Simulation summary

tapiolite iron(II) tantalate, at 600 K / r²SCAN+U / lattice thermal conductivity 3.4 W m⁻¹ K⁻¹ / lattice thermal conductivity κ_pure of isotopically pure material 3.4 W m⁻¹ K⁻¹ / lattice thermal conductivity at a grain size of 100 nm 2.9 W m⁻¹ K⁻¹ / lattice contribution to the thermal diffusivity 1.0 mm²/s / isochoric volumetric heat capacity 3.29 MJ/(m³ K) / anharmonic phonon line width in % of frequency (heat-capacity-weighted average) 7.2
Sr3Ni2O6 in R-3c, at 600 K / r²SCAN+U / lattice thermal conductivity 2.6 W m⁻¹ K⁻¹ / lattice thermal conductivity κ_pure of isotopically pure material 2.6 W m⁻¹ K⁻¹ / lattice thermal conductivity at a grain size of 100 nm 2.2 W m⁻¹ K⁻¹ / lattice contribution to the thermal diffusivity 0.84 mm²/s / isochoric volumetric heat capacity 3.08 MJ/(m³ K) / anharmonic phonon line width in % of frequency (heat-capacity-weighted average) 5.5